DFT results

Q: What does binary-encounter-Bethe (BEB) theory on Hartree-Fock orbitals with an ωB97M-V threshold give for gaseous SiF3 (name: silicon trifluoride) (remark: not checked against measurements; may be wrong, to judge by measurements)?
A: The total electron-impact ionization cross section Q_ion(100 eV) is 5.00 Å², the total electron-impact ionization cross section Q_ion(200 eV) is 4.61 Å², the total electron-impact ionization cross section Q_ion(500 eV) is 3.05 Å² and the total electron-impact ionization cross section Q_ion(1000 eV) is 1.95 Å².

Task: estimate the r2SCAN+rVV10 result for one He atom in hydrogenated amorphous SiC with 42 atomic percent hydrogen (simulated as Si₄₀C₄₄H₆₀) (at the transition state in the bottleneck of one simulation cell, centered 1.83 Å from the nearest atom of the unperturbed glass, shortest contact He···H 1.92 Å) (remark: the glass is a bond-switching model).
Answer: highest harmonic eigenfrequency of the guest with the glass immobilised 440 cm⁻¹ and 2nd highest harmonic eigenfrequency of the guest with the glass immobilised 250 cm⁻¹

Task: estimate the PBE0-D3(BJ)/SMD//B3LYP-D4 with no outer waters result for the aqueous conversion of [Cu(C3H2O4)(H2O)2]⁻ (T-shaped, singlet, ligand bound by 1 carboxyl O) to [Cu(C3H3O4)(OH)]⁻ (linear, singlet, ligand bound by 1 carboxyl O, protonated at carboxyl O) (balanced by liquid water; ligand, in any protonation state: malonate) (remark: not checked against measurements).
Answer: standard Gibbs energy change (ΔG°, 25 °C) -7.8 kJ mol⁻¹

Q: What does rev-vdW-DF2//r2SCAN+rVV10 give for the reaction [C2H3O2]* + Ru(dmpd)2 → dmpd* + [C2H3O2]Ru(dmpd) (Ru(dmpd)2 = bis(2,4-dimethylpentadienyl)ruthenium) at a full inhibitor layer of acetic acid (bound by AcOH + NH2* → C2H3O2* + NH3; 4.3 per nm²) on a-Si₃N₄ surface bearing 4.3 NH₂ groups and 4.3 NH groups per nm² (surface cell area 1.16 nm²) (remark: not checked against measurements; from a constrained structure, not a true saddle; its edge-sharing tetrahedra may be unusually reactive; one patch of a glass that a learned potential made; the slab has a lower form)?
A: The ΔE‡ relative to the separated reactants is 4.93 eV and the activation barrier relative to the adsorbed state is 5.59 eV.

Q: What does PBEsol on HSE06 geometries give for the Zr interstitial in c-Si (charge +2, spin 1, about C3v symmetry, nucleus: Si with 4 Si at 2.35 to 2.36 Å, 5.97 Å from the atom with the most spin, mean of 3 alike)?
A: The spin density integrated over the atom's Voronoi cell is 0.007 electrons.

Task: estimate the r2SCAN meta-GGA result for solute sulfur at the asymmetric Σ75 (3 4̄ 0)/(2 1̄1 10) interface between two body-centred cubic molybdenum grains misoriented by 52.2° (lowest arrangement found, 5.37 solute atoms per nm²) (remark: not checked against measurements; the solute changed the boundary's structure; a lower structure may exist).
Answer: ΔE_seg averaged per solute atom, reference most stable site in bulk Mo (negative = bound) -2.73 eV

Q: What does ωB97M-V//ωB97X-D3(BJ) give for gaseous Ru(N2)⁻ (anion of: (dinitrogen)ruthenium) (remark: spin-contaminated)?
A: The multiplicity of the electronic ground state is 2.

Q: What does r2SCAN+rVV10 give for polar o-HfO₂ with 6.25% of the cations replaced by Ce ((001) thin film under +3% epitaxial strain, equal biaxial, one Hf₃₀Ce₂O₆₄ SQS supercell, single-domain, Cartesian 1 along the longest lattice vector of the polar cell, 3 along +P with fluorite as the zero of polarization)?
A: The clamped-ion piezoelectric stress constant e33 is 0.55 C/m², the e33^int is -3.15 C/m² and the clamped-ion elastic stiffness constant c33 is 414 GPa.

Task: estimate the B2GP-PLYP-D3(BJ)//ωB97X-D3(BJ) result for the gas-phase dissociative ionization e⁻ + SeCl(OiPr) → SeCl⁺ + OiPr + 2 e⁻ (remark: not checked against measurements).
Answer: thermochemical threshold at 0 K 11.71 eV

Task: estimate the harmonic transition-state theory on r2SCAN+rVV10//rev-vdW-DF2 result for the surface reaction AlH₂(CH₂CHCH₂)_ads → AlH₂_ads + CH₂CHCH₂_ads at the Al/Ir-terminated (110) surface of IrAl (remark: the same calculation in rev-vdW-DF2 missed its lab check on barriers; a bond is so stretched that an adsorbate may be little more than its pieces; the barrier may be far too high, as the path may not begin at the reactant's lowest pose; an earlier saddle may be higher).
Answer: log10(kf/s⁻¹) at 200 °C -4.9, log10(kf/s⁻¹) at 300 °C -2.2, log10(kf/s⁻¹) at 400 °C -0.2 and log10 of the reverse rate constant in s⁻¹ at 300 °C, per site at unit coverages -4.3

Q: What does dielectric-dependent range-separated hybrid r2SCAN give for vanadium on Mo's site in free-standing monolayer MoS2 (2H) under 2% biaxial compression?
A: The q at EF = E_VBM + Eg/2 is -1 e, the highest stable charge state is 1 e and the most negative stable charge state is -1 e.

Q: What does r2SCAN+rVV10 give for rearranged bare monoclinic HfO₂(001) after replacement of 0.9 O/nm² with 2 Br each (1.05 nm² supercell)?
A: The E_VBM − E_vac for the upper half of the slab is -7.75 eV and the vacuum-referenced CBM projected on the upper half of the slab is -3.44 eV.

Q: What does r2SCAN+rVV10 on r2SCAN geometries give for a-SiOₓ with x = 1.5 and one extra Zn atom (midgap Fermi level) (remark: not checked against measurements; the glass is a bond-switching model; no lower charge was tried)?
A: The minimum-energy charge state q is 0.00 e.

Q: What does DD-PBE0 give for interstitial O in amorphous In-Ga-Zn oxide (In:Ga:Zn = 1:3:2) (at a site where it rests at charge 0 as a peroxide ion, with O bonded to Ga at 1.88 Å, Zn at 2.08 Å, and O bonded to Ga at 1.84 Å) (remark: a learned potential made the glass; not checked against measurements, and a related check on crystals missed; one site in one model)?
A: The transition level (0/2−) below Ec is 1.79 eV and the transition level (0/2−) above Ev is 2.18 eV.

Q: What does r2SCAN+rVV10 give for monoclinic (P21/c) Hf0.5Zr0.5O2 with Yb on 18.8% of the cation sites and compensating vacancies on 4.69% of the O sites (stress-free, one quasi-random Hf13Zr13Yb6O61 cell) (remark: not checked against measurements; the monoclinic phase is strongly distorted)?
A: The smallest pseudocubic lattice constant is 5.179 Å, the bpc (apc ≤ bpc ≤ cpc) is 5.186 Å and the length of the longest pseudocubic cell edge is 5.320 Å.

Q: What does DFT (PBEsol) give for rutile TiO₂ with 1 Ti replaced by Al and 1 interstitial hydrogen in a supercell of 8 formula units (most stable structure found, P1 symmetry, monodomain (110) film epitaxially constrained to IrO₂, axes referred to ideal rutile with a ≤ b, evaluated at fixed strain and 0 K) (remark: the same calculation in r2SCAN+rVV10 missed its lab check; the cell is polar, so this may be a frozen ferroelectric's response; undoped rutile TiO2 comes out much too soft)?
A: The out-of-plane dielectric constant between fields of ±1 MV/cm is 80.8, the induced out-of-plane polarisation at a field of 1 MV/cm, in the stiffer sense is 6.55 μC/cm² and the energy-storage density W at 1 MV/cm normal to the film in the stiffer sense is 3.22 J/cm³.

Q: What does optB88-vdW//PBE0-D3(BJ) give for the gas-phase reaction CH3NCHC(CH2)OH → CH2CCHNCH2 + H2O (remark: the same calculation in ωB97M-V missed its lab check on main-group barriers)?
A: The enthalpy barrier at 298 K for one step is 309.8 kJ mol⁻¹.

Task: estimate the r2SCAN+rVV10//rev-vdW-DF2 result for CNH* → CN* + H* on Ru(101̄5) (remark: the same calculation in rev-vdW-DF2 missed its lab check).
Answer: energy barrier for the surface reaction from the adsorbed initial state 1.15 eV

Task: estimate the ωB97X-D3(BJ) result for gaseous Si(GeH3)(OMe)3⁺ (doublet, cation of: (germyl)trimethoxysilane).
Answer: ZPVE 4.154 eV

Task: estimate the r2SCAN-D4//ωB97X-D3(BJ) result for the gas-phase dissociative ionization e⁻ + CNMe → CH2NC + H⁺ + 2 e⁻ (parent molecule: methyl isocyanide).
Answer: thermochemical threshold at 0 K 17.36 eV

Q: What does r2SCAN+rVV10 give for a surface Co atom (bonded to 9 Co, and to Cl of the adsorbate; level with the adsorbate-free surface's top heavy atom; one of 6 alike) beside reacted MoOCl4 (split into Cl2MoO (on Co) and 2 × Cl (on Co)) on adsorbate-free Co (0001) facet (surface coverage 1.19 nm⁻²) (remark: other products may be lower)?
A: The min. Co-Co bond distance is 2.41 Å, the max. Co-Co bond distance is 2.55 Å and the substrate–adsorbate bond distance d(Co–Cl) is 2.31 Å.

Task: estimate the r2SCAN meta-GGA result for Ge on Re's site at the I2 stacking fault on (0001) in Re (space group P63/mmc).
Answer: QTAIM charge of Ge in the site adjacent to the fault plane -0.08 e, shortest interatomic distance from Ge at the site adjacent to the fault plane (closest site) 2.783 Å, Bader charge of Ge far from the fault -0.15 e, nearest-neighbor distance of Ge far from the fault 2.759 Å and relaxation volume at a bulk-like site far from the fault plane -0.1 Å3

Q: What does HISS give for a complex of the H interstitial and a missing O atom in monoclinic Ga1 In1 O4 Zn1 (space group P2/m, monoclinic) (with an ordered cation distribution, O site with local environment 3 In + 1 Zn, mean neighbour distance 2.12 Å, net spin moment 1 μB when the charge is +2 and 0 μB when it is +1, in a metastable geometry when it is +1) (remark: one charge is never the lowest (negative U); the pair isn't bound at some charges; such values missed their lab check)?
A: The relaxation energy in charge state +2, from the equilibrium geometry of charge state +1 is 1.47 eV and the relaxation energy in charge state +1, from the equilibrium geometry of charge state +2 is 1.04 eV.

Q: What does r2SCAN meta-GGA give for Ga migration by the vacancy mechanism in wurtzite ZnO (space group P63mc) (path: the lowest for long-range travel within one plane, on Zn's site, paired with a vacancy of Zn, charge -1) (remark: a rival form or path lies close; not checked against measurements)?
A: The diffusion barrier at -1.5% volume change under isotropic (hydrostatic) strain is 1.419 eV, the diffusion barrier at +1.5% volume change under isotropic (hydrostatic) strain is 1.584 eV, the Em at -2% biaxial (001) in-plane strain is 1.309 eV, the Em at +2% biaxial (001) in-plane strain is 1.708 eV, the lowest migration barrier over all orientations with uniaxial stress along [100] giving -1% strain is 1.417 eV and the lowest migration barrier over all orientations with uniaxial stress along [100] giving +1% strain is 1.484 eV.